First-principles data

Q: What does LDA give for Co3C (tricobalt carbide) in R-3c?
A: The near-Fermi-level density of states (DOS, window half-width ≈ 0.2 eV) is 1.325 states/eV per atom, the electron spin polarization in an energy window around EF is -58.20 % and the max. atomic spin moment ms is 0.793 μB.

Task: estimate the HISS+SOC result for Ti6TeS in Pm.
Answer: theoretical bandgap energy 0.00 eV

Q: What does HSE06+D3 give for SnF4 (stannic fluoride) in C2/c (at 3 GPa)?
A: The lattice constant a is 9.570 angstrom, the lattice constant b is 4.870 angstrom, the c-axis lattice parameter is 4.861 angstrom, the theoretical density is 5.828 g/cm3, the average nearest-neighbor distance is 2.068 angstrom and the d_min(Sn–first shell) is 2.067 angstrom.
As measured, SnF4 (tetragonal, I4/mmm) at ambient pressure has a density of 4.78 g/cm³ (298 K).

Q: What does PBEsol give for TiO2 (titanium(IV) oxide) in P3121?
A: The theoretical Eg (direct) is 3.546 eV.
When TiO2 (anatase, I41/amd) is measured, the smallest direct gap is 3.5 eV.